DFT results

Calculations on a Rh-on-Ga substitution in luzonite Ga<sub>0.75</sub>Al<sub>0.25</sub>As (P-43m) (alloy with an ordered atomic arrangement) with r2SCAN yield a shortest Rh–As separation, defect charge +2 of 2.39 Å, a distance of the Rh atom from the lattice site, charge +2 of 0.02 Å, a shortest Rh–As separation, defect charge +1 of 2.40 Å, a distance of the Rh atom from the lattice site, charge +1 of 0.09 Å, a shortest Rh–As separation, defect charge -2 of 2.40 Å and a distance of the Rh atom from the lattice site, charge -2 of 0.20 Å.
Calculations on Rh on Al's site in In3AlAs4 (P-43m) (an ordered alloy) with DD-RSH-CAM yield a shortest Rh–As separation, defect charge +2 of 2.35 Å, a distance of the Rh atom from the lattice site, charge +2 of 0.02 Å, a shortest Rh–As separation, defect charge 0 of 2.42 Å, a distance of the Rh atom from the lattice site, charge 0 of 0.01 Å, a shortest Rh–As separation, defect charge -1 of 2.46 Å and a distance of the Rh atom from the lattice site, charge -1 of 0.01 Å.